First-principles data

Calculations on Na2BaSnTe4 (I-42m) with r²SCAN+rVV10 yield an electron mass (in the ab plane) of 0.39 m_e and an electron mass (along c) of 0.33 m_e.

Calculations on ZnMn(CO₃)₂ (R3̄) with r²SCAN+U yield an elastic constant (C11) of 240 GPa, an elastic constant (C12) of 106 GPa, an elastic constant (C13) of 79.6 GPa, an elastic constant (C33) of 144 GPa, an elastic constant (C44) of 44.3 GPa and an elastic constant (C14) of 13.3 GPa.